a-SiO2 (4.1 OH/nm²), reaction O-H* + TiI4 → O-TiI3* + HI at a full inhibitor layer of (dimethylamino)trimethylsilane (bound by SiMe3(NMe2) + H* → SiC3H9* + C2H7N; 2.8 per nm²), in-plane cell area 1.45 nm²
functional: r2SCAN+rVV10
remark: one patch of a glass that a learned potential made; the slab has a lower form
Bader partial charge on the reacting O atom in the transition-state structure: -1.44 e
Bader partial charge on the reacting H atom in the transition-state structure: 0.47 e
Bader partial charge on the reacting Ti atom in the transition-state structure: 1.79 e
Bader partial charge on the reacting I atom in the transition-state structure: -0.48 e